Calculated properties

Si–N bond-breaking reaction of Si(NH₂)₂(OH)-NHSiH₃ (a cluster representing silicon nitride) with F⁻ and NH₄⁺ in water, 3 additional explicit water molecules, 1 M preassociated etchant, associative pathway by ωB97M-V/SMD//B3LYP-D4 (remark: this method missed its lab check) -> relative Gibbs energy of intermediate 4 (adduct, 25 °C, separated reactants taken as zero) 16.6 kJ/mol, Gibbs free energy of the fifth transition state (Si–N bond cleavage) relative to the separated reactants at 25 °C 24.2 kJ/mol, free energy of the product complex with respect to the isolated reactants at 25 °C -34.8 kJ/mol
the aqueous cleavage of the Si-N bond of Si(NH2)2-NH in the ring Si(NH2)2NH(SiH2NH) (a cluster model of silicon nitride) by acid hydrolysis with H3O⁺, 3 further explicit waters, etchant at 1 mol/L, associative path by ωB97M-V/C-PCM//B3LYP-D4 (remark: this method missed its lab check) -> relative Gibbs energy of intermediate 4 (adduct, 25 °C, separated reactants taken as zero) -105.0 kJ/mol, Gibbs free energy of the fifth transition state (Si–N bond cleavage) relative to the separated reactants at 25 °C -100.1 kJ/mol, free energy of the product complex with respect to the isolated reactants at 25 °C -168.3 kJ/mol